In5CaO8 (F-43m) was studied in MS0, where its density of states within about 0.4 eV of the Fermi level equals 0.100 states/eV per atom.

Within r2SCAN, L12 TiAl3 (Pm-3m) is found to have a density of states within about 0.4 eV of the Fermi level of 0.526 states/eV per atom.

A neutral La-on-Zn antisite in La5ZnPb3 (P63/mcm) (36-atom cell) was studied in HSE06, where its density of states within about 0.4 eV of the Fermi level equals 0.905 states/eV per atom.

Zn(Cu) in θ-Ga2Cu (P4/mmm) (1 of 8 replaced) was studied in OFR2, where its density of states within about 0.4 eV of the Fermi level equals 0.266 states/eV per atom.

Within rev-vdW-DF2, Sc(i)^{0} in Sc6As3PS2 (C2/m) (36-site supercell) is found to have a density of states within about 0.4 eV of the Fermi level of 0.435 states/eV per atom.

Within LDA, AuFe4Ti (F-43m) (remark: doubtful) is found to have a density of states within about 0.4 eV of the Fermi level of 1.098 states/eV per atom, a spin polarisation near the Fermi level of -24.18 % and a largest spin moment on one atom of 1.855 μB.

Hf(Zr)^{0} (site 2 of 3) in Zr3Hf (Pmm2) (32-site supercell) was studied in r2SCAN, where its density of states within about 0.4 eV of the Fermi level equals 0.964 states/eV per atom.

PdPt2Ti2 (P4/mbm) was studied in LDA, where its density of states within about 0.4 eV of the Fermi level equals 0.755 states/eV per atom.

Within rVV10, Te substituting for Se (site 6 of 6) in TiMo2Se6 (P3m1) (1 in 24) is found to have a density of states within about 0.4 eV of the Fermi level of 0.258 states/eV per atom.

Within r2SCAN, Cu(Zr)^{0} in CuZr2Hf (P4/mmm) (32-site supercell) is found to have a density of states within about 0.4 eV of the Fermi level of 0.876 states/eV per atom.

Sc3AsTe2 (C2/c) was studied in HSE06, where its density of states within about 0.4 eV of the Fermi level equals 0.437 states/eV per atom.

Within TM, Ag substituting for Mo in beta-MoB2 (R-3m) (1 in 8) is found to have a density of states within about 0.4 eV of the Fermi level of 0.319 states/eV per atom.

Cu(Ir) in IrCa6Sr2 (Fm-3m) (1 of 4 replaced) was studied in PBEsol, where its density of states within about 0.4 eV of the Fermi level equals 0.926 states/eV per atom.

Within LDA, O(i)^{0} in MoTiS3Se (R3m) (24-site supercell) is found to have a density of states within about 0.4 eV of the Fermi level of 0.206 states/eV per atom.

Ga substituting for Si in ZrNi2Si2 (I4/mmm) (5.56% Ga) was studied in HSE06, where its density of states within about 0.4 eV of the Fermi level equals 0.395 states/eV per atom.

Within mBEEF, AlCu2Rh2NbTi2 (Pmm2) is found to have a density of states within about 0.4 eV of the Fermi level of 0.765 states/eV per atom.

Within HSE06, Mn(Ni) in NiV3 (Pm-3n) (1 of 8 replaced) is found to have a density of states within about 0.4 eV of the Fermi level of 0.766 states/eV per atom.

Within PBEsol, Li(Cu) in CuPt3Ca2 (R-3m) (1 of 4 replaced) is found to have a density of states within about 0.4 eV of the Fermi level of 0.484 states/eV per atom.

TaSc4S2 (Cmcm) was studied in rev-vdW-DF2, where its density of states within about 0.4 eV of the Fermi level equals 0.923 states/eV per atom.

Within r2SCAN+SOC, Zr(Au)^{0} (next to 5 Au, 1 Sc and 4 Zr) in Au6Zr2Sc (C2/m) (27-site supercell) is found to have a density of states within about 0.4 eV of the Fermi level of 0.519 states/eV per atom.

SnCu2MgSe4 (P-42m) was studied in HSE06 (remark: doubtful: the average over energy may be far from the value at the Fermi level itself, and can even change the other way), where its density of states within about 0.4 eV of the Fermi level equals 0.035 states/eV per atom.

Within PBEsol, In substituting for Hg in Cu2HgSnS2Te2 (Fmm2) (1 in 4) is found to have a density of states within about 0.4 eV of the Fermi level of 0.190 states/eV per atom.

Within HISS, As substituting for Ge in Hf2Ti2GeSi7 (C2) (1 in 4) is found to have a density of states within about 0.4 eV of the Fermi level of 0.240 states/eV per atom.

Within PBEsol, V(Bi)^{0} (next to 6 Cu) in Bi2Sn4Cu5Au (P3m1) (36-site supercell) is found to have a density of states within about 0.4 eV of the Fermi level of 0.381 states/eV per atom.

Within r2SCAN, V(In)^{0} (3-fold site) in In3Rh2La3 (P-1) (32-site supercell) is found to have a density of states within about 0.4 eV of the Fermi level of 0.528 states/eV per atom.

ZnTi3C (R-3m) was studied in HSE06, where its density of states within about 0.4 eV of the Fermi level equals 0.420 states/eV per atom.

NiIr2O6 (P42/mnm) was studied in HSE12s, where its density of states within about 0.4 eV of the Fermi level equals 0.212 states/eV per atom, its spin polarisation near the Fermi level equals 60.35 % and its largest spin moment on one atom equals 1.748 μB.

Within PBEsol, Sn4In4RuMn3 (P4) is found to have a density of states within about 0.4 eV of the Fermi level of 0.585 states/eV per atom, a spin polarisation near the Fermi level of -18.91 %, a largest spin moment on one atom of 2.855 μB and an energy of mixing from RuInSn and MnInSn in the P4/mbm structure of -18.56 meV/atom.

Within r2SCAN, Mn(Cu) in Zn2Cu2La (I4/mmm) (1 of 10 replaced) is found to have a density of states within about 0.4 eV of the Fermi level of 0.657 states/eV per atom, a spin polarisation near the Fermi level of -6.20 %, a net spin moment of the cell of 3.015 μB and a largest spin moment on one atom of 3.905 μB.

Within WC, Cu4Ge (I4/m) is found to have a density of states within about 0.4 eV of the Fermi level of 0.260 states/eV per atom.

Within rev-vdW-DF2, In(Mg) (site 3 of 3) in SnPd4Mg5 (P4/mmm) (1 of 20 replaced) is found to have a density of states within about 0.4 eV of the Fermi level of 0.331 states/eV per atom.

CoFe2 (P-3m1) was studied in r2SCAN, where its density of states within about 0.4 eV of the Fermi level equals 0.437 states/eV per atom, its spin polarisation near the Fermi level equals -41.64 %, its shear modulus (Hill average) equals 102.1 GPa, its Young's modulus (Hill average) equals 260.7 GPa, its elastic constant C11 equals 355.2 GPa and its elastic constant C12 equals 123.3 GPa.